DFT results

Crystal & Symmetry & Theory & Remark & Energy relative to the composition-weighted average of TaMo$_2$B$_2$ and TaMo$_2$C$_2$ in their P4/mbm forms [meV/atom] \\
\hline
B1 C1 Mo2 Ta1 & Pmc2$_1$ & HSE06 & doubtful: it includes the strain energy of another functional's geometry & 54.89 \\